DFT results

1. 3C-SiC (F-43m), vacancy–phosphorus defect pair (V_C–P_Si), 3C polytype, charge 0, spin 1/2, about Cs symmetry, nucleus: C with 4 Si at 1.88 to 1.91 Å, 4.79 Å from the atom with the most spin, mean of 2 alike: r2SCAN on HSE06 geometries (remark: in a test radical the isotropic part was over 25% off the all-electron value) isotropic ¹³C hyperfine coupling constant 36.8 MHz, anisotropic ¹³C HFC A_aniso (A∥ = A_iso + 2A_aniso) 2.89 MHz